First-principles data

Task: estimate the PBE result for CoNiCu2 in P3m1, No. 156 (-2.4% (0001) biaxial strain).
Answer: magnetization M 0.45 μB per atom

Q: What does AM05 give for MnBi in P63/mmc?
A: The magnetization M is 1.70 μB per atom.
When it is measured, the saturation moment per atom is 1.98 μB (0 K).

Q: What does HSE06 give for CsMnI3 in P63/mmc (+3% biaxial strain in the (0001) plane, other dimensions held)?
A: The magnetization M is 0.00 μB per atom.

Task: estimate the optB88-vdW result for Fe2Si in P63/mmc.
Answer: magnetization M 1.03 μB per atom

Q: What does PBE give for La2RuAlO6 in Fm-3m, No. 225?
A: The magnetization M is 0.09 μB per atom.

Q: What does PBE give for Ba2FeNbO6 in Amm2, No. 38 ((001) plane strained biaxially by +1.6%, remaining dimensions unchanged)?
A: The magnetization M is 0.43 μB per atom.

Task: estimate the PBE result for Hf9Cr4Co in P6_3/mmc, No. 194.
Answer: magnetization M 0.01 μB per atom

Q: What does PBE+U give for LiMnAlF6 in P321, No. 150?
A: The magnetization M is 0.56 μB per atom.